First-principles data

Formula  Symmetry  Case  Functional  Remark  Result  experiment
AuCuCs2Br6  I4/mmm, No. 139  -  HISS  -  calculated widest gap near the Fermi level 2.262 eV; calculated gap between filled and empty levels 1.975 eV  -
Fe9Se8  Fm-3m, No. 225  -  SOGGA  doubtful  density of states within about 0.4 eV of the Fermi level 0.885 states/eV per atom; spin polarisation near the Fermi level -50.46 %; largest spin moment on one atom 1.894 μB  -
(110)-oriented Zn2PdY3 surface  P4/mmm, No. 123  7.5-Å-thick slab  SG4  -  work function 3.32 eV  -
BiInS  C2/m, No. 12  isolated sheet, 2 layers thick  r2SCAN+D3(BJ)  -  mean electron effective mass 0.19 electron masses  -
B6P5N  P-62m, No. 189  -  HSE06  -  calculated band gap 0.84 eV  -
ZnSr2O3  Immm, No. 71  -  DD-PBE0  -  calculated widest gap near the Fermi level 3.112 eV; calculated gap between filled and empty levels 3.112 eV  -
ordered Rb0.2K0.8F  C2/m, No. 12  -  r2SCAN+D4  -  volume 19.4 Å³ per atom  -
(100)-oriented Fe2La3B2N3 surface  I4/mmm, No. 139  3.6-Å-thick slab  HSE06  -  density of states within about 0.2 eV of the Fermi level 0.279 states/eV per atom; spin polarisation near the Fermi level 31.11 %; largest spin moment on one atom 3.021 μB  -
MnTiS4  P2/m, No. 10  I replacing S (I_S) (next to 1 Mn and 2 Ti), 1-in-24 replacement  r2SCAN+rVV10  -  density of states within about 0.4 eV of the Fermi level 0.251 states/eV per atom; spin polarisation near the Fermi level 51.76 %; net spin moment of the cell 19 μB; largest spin moment on one atom 3.306 μB  -
ScYLa2  R3m, No. 160  -  r²SCAN  -  lattice constant a 3.617 Å; lattice constant c 34.71 Å; density 5.216 g/cm³; mean distance to the nearest neighbour 3.493 Å; shortest distance between two atoms 3.437 Å  -
GaAl2P3  P3m1  B substituting for Ga (site 2 of 2), 1 in 8  PET-OMat-S (machine-learned potential)  -  substitution energy 1.43 eV  -
CdS  Cm, No. 8  Se replacing S (Se_S) (site 4 of 6), 1-in-24 replacement  GGA-PBEsol  -  substitution energy 0.20 eV  -
MgTaRuCo  F-43m  Ir substituting for Co, 1 in 8  r²SCAN  -  lattice constant a 6.123 Å; mean distance from the doped site to its 8 nearest neighbours 2.681 Å; change in volume per atom 0.894 %  -
(11-20)-oriented AlPdSr2 surface  R3m, No. 160  13.1-Å-thick slab  HSE03  -  calculated band gap 0.00 eV  -
NiCo2W  -  slab cut parallel to the (100) plane, thickness ≈ 9 Å, indexed as {110} in the underlying tetragonal cell  GGA-PBEsol  -  lattice constant a 3.601 Å; lattice constant b 6.988 Å; mean distance to the nearest neighbour 2.448 Å; height between the outermost atoms 7.148 Å  -
NbMo  P4/nmm  (100) surface, 4.5 Å film  r2SCAN+SOC  -  work function 4.38 eV  -
PtZn3  Pmmn  Au substituting for Pt, 1 in 8  PET-OMat-S (machine-learned potential)  -  substitution energy 0.86 eV  -
AlInSe3  R3m, No. 160  -  TASK  doubtful  mean electron effective mass 0.20 electron masses  -
Ta5Ga3  -  (100) film, about 10 Å thick  MGGAC  -  work function 4.56 eV  -
3R β-CuCNS  R3m, No. 160  -  PBEsol0  -  calculated widest gap near the Fermi level 4.096 eV; calculated gap between filled and empty levels 4.096 eV  optical gap = 3.6 eV (β, p-type, absorption edge at 345 nm, diffuse reflectance)
Mg2Hg2CdS4Se  Imm2, No. 44  -  r2SCAN+D3(BJ)  -  density of states within about 0.4 eV of the Fermi level 0.193 states/eV per atom  -
ZnTiMg  P4/nmm, No. 129  -  r2SCAN+D3(BJ)  -  formation energy -0.11 eV per atom  -
pyrochlore Sn2Gd2O7  -  C replacing O (C_O) (next to 4 Gd), 1-in-28 replacement  HSE06  -  calculated gap between filled and empty levels 0.000 eV; net spin moment of the cell 58 μB; largest spin moment on one atom 6.888 μB  -
(010)-oriented Sc4CN surface  C2/m, No. 12  9.7-Å-thick slab  TM  -  work function 3.19 eV  -